Computed values

Formula & Space group & measured & Method & Remark & Result \\
\hline
rhombohedral Li2NbBiO6 & R-3, no. 148 & - & SevenNet-l3i5 (machine-learned potential) & - & second-order elastic constant C44 72.90 GPa; polycrystalline Poisson's ratio ν (Hill average) 0.273; polycrystalline P-wave velocity 5.958 km/s; S-wave velocity of the polycrystalline material 3.329 km/s; Debye characteristic temperature from elastic data 485.5 K \\
tetragonal LaGe2NbO8 & I-4m2, no. 119 & - & LDA & - & second-order elastic constant C44 54.03 GPa; highest zone-center phonon frequency of the computed cell 881.6 cm⁻¹; polycrystalline Poisson's ratio ν (Hill average) 0.344; polycrystalline P-wave velocity 6.971 km/s; S-wave velocity of the polycrystalline material 3.397 km/s; Debye characteristic temperature from elastic data 491.8 K \\
trigonal MoSi3C4 & P3m1, no. 156 & - & PET-OMAD-S (machine-learned potential) & - & second-order elastic constant C44 82.28 GPa \\
TiWCN & P3m1 & - & PET-MAD-S 1.6 (machine-learned potential) & - & second-order elastic constant C44 175.4 GPa; polycrystalline Poisson's ratio ν (Hill average) 0.201; polycrystalline P-wave velocity 7.114 km/s; S-wave velocity of the polycrystalline material 4.354 km/s; Debye characteristic temperature from elastic data 659.9 K \\
OsRuFe6C8 & R3 & - & PET-OMat-S (machine-learned potential) & - & second-order elastic constant C44 99.97 GPa; highest zone-center phonon frequency of the computed cell 818.1 cm⁻¹; ΔH_mix relative to RuFe3C4 (R3) and OsFe3C4 (R3) 0.260 meV/atom \\
In2PAs & P3m1 & - & PBEsol & - & second-order elastic constant C44 22.90 GPa; polycrystalline Poisson's ratio ν (Hill average) 0.296; polycrystalline P-wave velocity 4.318 km/s; S-wave velocity of the polycrystalline material 2.323 km/s; Debye characteristic temperature from elastic data 258.3 K \\
TaNb4N5 & P-6m2 & - & PET-OMAD-S (machine-learned potential) & - & second-order elastic constant C44 183.2 GPa \\
rhombohedral Tl3GaAl4 & R-3m, no. 166 & - & MACE-MPA-0 (machine-learned potential) & - & second-order elastic constant C44 5.25 GPa; highest zone-center phonon frequency of the computed cell 173.9 cm⁻¹; polycrystalline Poisson's ratio ν (Hill average) 0.422; polycrystalline P-wave velocity 2.624 km/s; S-wave velocity of the polycrystalline material 0.962 km/s; Debye characteristic temperature from elastic data 114.4 K \\
In5P3As2 & R3m & - & PET-MAD-S 1.6 (machine-learned potential) & - & second-order elastic constant C44 23.93 GPa; polycrystalline Poisson's ratio ν (Hill average) 0.305; empirically predicted hardness H_V 4.127 GPa; polycrystalline P-wave velocity 4.388 km/s; S-wave velocity of the polycrystalline material 2.322 km/s; Debye characteristic temperature from elastic data 258.4 K \\
LaMnRuSi2 & I-4m2 & - & PET-OMat-S (machine-learned potential) & - & second-order elastic constant C44 85.55 GPa; polycrystalline Poisson's ratio ν (Hill average) 0.249; polycrystalline P-wave velocity 5.594 km/s; S-wave velocity of the polycrystalline material 3.233 km/s; Debye characteristic temperature from elastic data 410.5 K \\
rhombohedral GaAl4P5 & R3m, no. 160 & - & PET-OMAD-S (machine-learned potential) & - & second-order elastic constant C44 37.92 GPa; polycrystalline Poisson's ratio ν (Hill average) 0.276; empirically predicted hardness H_V 6.522 GPa; polycrystalline P-wave velocity 7.178 km/s; S-wave velocity of the polycrystalline material 3.994 km/s; Debye characteristic temperature from elastic data 484.7 K \\
CrFeTe2 & P-3m1 & - & SevenNet-l3i5 (machine-learned potential) & - & second-order elastic constant C44 31.50 GPa \\
TaWS2Se2 & P-6m2 & - & PBE+D3(BJ) & - & second-order elastic constant C44 15.87 GPa \\
InGaSb2 & P3m1 & - & r2SCAN & doubtful & second-order elastic constant C44 21.61 GPa; polycrystalline Poisson's ratio ν (Hill average) 0.270; polycrystalline P-wave velocity 3.818 km/s; S-wave velocity of the polycrystalline material 2.143 km/s; Debye characteristic temperature from elastic data 223.5 K \\
β-magnesium chloride & - & - & rev-vdW-DF2 & - & second-order elastic constant C44 5.49 GPa; polycrystalline Poisson's ratio ν (Hill average) 0.259 \\
hexagonal Ag3As (silver arsenide) & P63cm, no. 185 & - & PET-OMat-S (machine-learned potential) & - & second-order elastic constant C44 9.14 GPa \\
MoCrB2 & I41md & - & SevenNet-0 (machine-learned potential) & - & second-order elastic constant C44 89.63 GPa; polycrystalline Poisson's ratio ν (Hill average) 0.367; polycrystalline P-wave velocity 7.437 km/s; S-wave velocity of the polycrystalline material 3.406 km/s; Debye characteristic temperature from elastic data 540.9 K \\
InAlO3 & R3c & - & SevenNet-l3i5+D3(BJ) (machine-learned potential) & - & second-order elastic constant C44 89.84 GPa; polycrystalline Poisson's ratio ν (Hill average) 0.264; polycrystalline P-wave velocity 7.051 km/s; S-wave velocity of the polycrystalline material 3.993 km/s; Debye characteristic temperature from elastic data 607.0 K \\
ilmenite CdSnO3 & R-3 & CdSnO3 (perovskite structure, Pnma): longitudinal speed of sound = 6.33 km/s (polycrystal), transverse speed of sound = 3.38 km/s (polycrystal) & PBEsol & - & second-order elastic constant C44 28.81 GPa; polycrystalline Poisson's ratio ν (Hill average) 0.352; polycrystalline P-wave velocity 5.240 km/s; S-wave velocity of the polycrystalline material 2.503 km/s; Debye characteristic temperature from elastic data 352.7 K \\
tetragonal BaHfZn2 & P4/mmm, no. 123 & - & PET-MAD-S 1.6 (machine-learned potential) & - & second-order elastic constant C44 27.55 GPa; polycrystalline Poisson's ratio ν (Hill average) 0.304; polycrystalline P-wave velocity 3.370 km/s; S-wave velocity of the polycrystalline material 1.788 km/s; Debye characteristic temperature from elastic data 207.1 K \\
tetragonal RuNiAl2 & P4/mmm, no. 123 & - & MACE-MPA-0 (machine-learned potential) & - & second-order elastic constant C44 100.7 GPa \\
rhombohedral InGaAl2O6 & R3, no. 146 & - & MACE-MPA-0 (machine-learned potential) & - & second-order elastic constant C44 85.75 GPa; polycrystalline Poisson's ratio ν (Hill average) 0.291; polycrystalline P-wave velocity 7.629 km/s; S-wave velocity of the polycrystalline material 4.140 km/s; Debye characteristic temperature from elastic data 637.3 K \\
GaAlO3 & R32 & - & PBEsol & - & second-order elastic constant C44 105.8 GPa; polycrystalline Poisson's ratio ν (Hill average) 0.280; polycrystalline P-wave velocity 8.621 km/s; S-wave velocity of the polycrystalline material 4.767 km/s; Debye characteristic temperature from elastic data 756.5 K \\
tetragonal AgAlTe2 (silver aluminum telluride) & I-42d, no. 122 & - & r2SCAN & - & second-order elastic constant C44 24.31 GPa; polycrystalline Poisson's ratio ν (Hill average) 0.333; polycrystalline P-wave velocity 3.671 km/s; S-wave velocity of the polycrystalline material 1.836 km/s; Debye characteristic temperature from elastic data 195.9 K \\